Simulation summary

Calculations on intermetallic Sc2RuAl3 (10-10) in P6_3/mmc (13.7 Å slab) with GGA-PBEsol yield a surface energy of 1.55 J/m2. Calculations on Cr_Cu in chalcopyrite CuGaSe2 in I-42d (1-in-8 replacement) with vdW-DF2 yield a M_tot per cell of 4.926 μ_B and a maximum spin magnetic moment on a single atom of 4.102 μ_B. Calculations on a (001)-oriented film of intermetallic Hf2Pd2Au (slab thickness of about 10 Å, surface indexed in the ordered cell) with GGA-PBEsol yield a cell parameter a of 4.909 Å, a lattice parameter b of 14.72 Å, a nearest-neighbor distance averaged over all atoms of 2.701 Å and a thickness d from the bottommost to the topmost atom of 7.257 Å. Calculations on the (010) surface of Ni2Si in Pmmn (3.8 Å film) with MGGAC yield a D(E) averaged from about 0.2 eV below to about 0.2 eV above E_F of 0.948 states/eV per atom. With GGA-PBEsol, we obtain for Fe_In (site 1 of 3) in indium telluride (In7Te10) in R32 (1-in-14 replacement) (remark: doubtful: the moment doesn't fit the electron count, so bands are partly filled on this k-mesh) a M_tot per cell of 3.5 μ_B and a maximum spin magnetic moment on a single atom of 2.886 μ_B. With r²SCAN, we obtain for HfTi3Zr4O4 in P3m1 a mean atomic volume of 14.5 Å³ per atom. With GGA-PBEsol, we obtain for N substituting for S in LaSF in P4/nmm (1 in 8) a M_tot per cell of 1 μ_B and a maximum spin magnetic moment on a single atom of 0.817 μ_B. Calculations on intermetallic HfPtGa in P-62c with MS1 yield a D(E) averaged from about 0.4 eV below to about 0.4 eV above E_F of 0.324 states/eV per atom. Calculations on platinum nickel antimonide (PtNiSb4) in P2/m with HSE yield a calculated energy band gap of 0.00 eV. Calculations on SnGe2SiSe7S in P1 with PET-OMat-S (machine-learned potential) yield a bulk modulus B of 14 GPa. With SevenNet-l3i5+D3(BJ) (machine-learned potential), we obtain for a 2D sheet of tetragonal antiperovskite ClHLi2O (5-layer-thick film) an energy of cleavage of 1.36 J/m2. With r²SCAN, we obtain for AsGa4NPSb in C2 an effective mass of electrons of 0.08 m_0. With GGA-PBEsol, we obtain for neutral Vac_Ta in intermetallic Ta2Nb5 in C2/m (periodic cell with 28 atoms) a D(E) averaged from about 0.4 eV below to about 0.4 eV above E_F of 1.322 states/eV per atom. Calculations on CdZn4Se3Te2 in Imm2 with GGA-PBEsol (remark: without LO-TO splitting) yield a highest phonon wavenumber at q = 0 (without LO–TO splitting) of 219 1/cm. Calculations on intermetallic Hf4RuRh3 in I4/mmm with r²SCAN yield a cell parameter a of 4.531 Å, a c of 13.35 Å, a crystal density of 13.62 g/cc, a nearest-neighbor distance averaged over all atoms of 2.786 Å and a min. internuclear distance of 2.777 Å. With WC, we obtain for Hf_Y (8-fold site) in Mn5Si3-type Si3Y5 (1-in-20 replacement) (remark: doubtful: it includes the strain energy of another functional's geometry) a substitution energy E_sub of 0.36 eV. With BEEF-vdW, we obtain for Al_Ge (site 7 of 7) in Ge7Ni3Pt5Si in Pm (1-in-21 replacement) (remark: doubtful: it includes the strain energy of another functional's geometry) a substitution energy E_sub of -0.79 eV. With GGA-PBEsol, we obtain for a (11-20) slab of magnesium lead sulfide (MgPbS2) in R-3m (5.8 Å slab) a calculated lowest direct bandgap of 0.284 eV. With GGA-PBEsol, we obtain for a (110)-oriented film of intermetallic SrSc4Zn5 (ca. 7 Å thick, in the ordered crystal's own setting, outermost Sr sites occupied by Ba) a nearest-neighbor distance averaged over all atoms of 2.844 Å, a thickness d from the bottommost to the topmost atom of 6.537 Å and a distance from a substituent to the closest unsubstituted atom of the slab of 3.422 Å. With DD-RSH-CAM, we obtain for Cd_Ga in barium indium gallium oxide (Ba2InGaO5) in Ima2 (1-in-4 replacement) (remark: doubtful: the cells may be in different spin or electronic states, so their differences needn't come from the stated change) a calculated largest gap near E_F of 2.821 eV, a calculated occupied-unoccupied gap of 0.932 eV, a M_tot per cell of 1 μ_B and a maximum spin magnetic moment on a single atom of 0.404 μ_B. With mBEEF, we obtain for Ti substituting for Co in fluorite-type CoSi2 in Fm-3m (1 in 8) a D(E) averaged from about 0.4 eV below to about 0.4 eV above E_F of 0.285 states/eV per atom. With r²SCAN, we obtain for the (001) surface of Ca2WO5 in C2 (16.1 Å film) a calculated lowest direct bandgap of 4.015 eV. With PET-OMAD-S+D3(BJ) (machine-learned potential), we obtain for Sb_Te (site 4 of 4) in GeTe4Ti in Cmc2_1 (1-in-24 replacement) a substitution energy E_sub of 0.53 eV. With PBEsol+DMFT, we obtain for a (11-20) slab of calcium ruthenium oxide (CaRu2O6) in P-31m (7.8 Å slab) a largest local d moment surviving at long times in the paramagnet of 0.539 μ_B, a largest instantaneous d-shell magnetic moment of 1.703 μ_B and a m*/m_band of 1.456. With r²SCAN, we obtain for Hf substituting for Fe in L12 Ni3Fe in Pm-3m (1 in 8) a D(E) averaged from about 0.4 eV below to about 0.4 eV above E_F of 0.573 states/eV per atom, a near-E_F spin polarization of -54.52 %, a M_tot per cell of 37.79 μ_B and a maximum spin magnetic moment on a single atom of 3.297 μ_B. Calculations on a (010) slab of strontium hafnium bismuth oxide (Sr2HfBiO6) in P2_1/c (6.0 Å slab) with r²SCAN (remark: doubtful: a missing or small moment may come from starting with too little spin, or none) yield a workfunction of 5.05 eV. With DFT-LDA, we obtain for Co4NiPtAl6 in C2/m a D(E) averaged from about 0.4 eV below to about 0.4 eV above E_F of 0.570 states/eV per atom, a near-E_F spin polarization of 5.51 % and a maximum spin magnetic moment on a single atom of 0.340 μ_B. With GGA-PBEsol, we obtain for GeO5Sb2 in Cmc2_1 a mean atomic volume of 14.0 Å³ per atom. With HSE, we obtain for tantalum nickel silicide (TaNiSi) in R-3m (remark: doubtful: it includes the strain energy of another functional's geometry) a ΔH_f of -0.19 eV per atom. With r²SCAN+rVV10, we obtain for In substituting for Ir (site 2 of 2) in Zr2CrIr2CuAl2 in P-4m2 (1 in 8) a D(E) averaged from about 0.4 eV below to about 0.4 eV above E_F of 0.374 states/eV per atom, a near-E_F spin polarization of 31.32 %, a M_tot per cell of 9.842 μ_B and a maximum spin magnetic moment on a single atom of 3.538 μ_B. Calculations on Pb substituting for In (6-fold site) in a sheet of In3Se4 (1 in 12) with SCAN+rVV10 (remark: doubtful) yield a workfunction of 5.18 eV. With PET-MAD-S 1.6 (machine-learned potential), we obtain for neutral Vac_Pt (site 2 of 3) in intermetallic Sr2Pt4GaAl3 in P-4m2 (30-site supercell, all Δμ = 0 relative to the elemental phases) a formation enthalpy of 1.90 eV.